Simulation summary

Formula, Space group, System, Theory, Result
CaLaAuCu, F4̄3m, "yttrium-on-calcium substitution (YCa), substituted fraction x = 1/8", GGA-PBEsol, density of states within about 0.4 eV of the Fermi energy 0.676 states/eV per atom
In₂Au₂Sn, P2₁/m, "(010) face, film thickness 4.7 Å", BEEF-vdW, E_vac − E_F 4.4 eV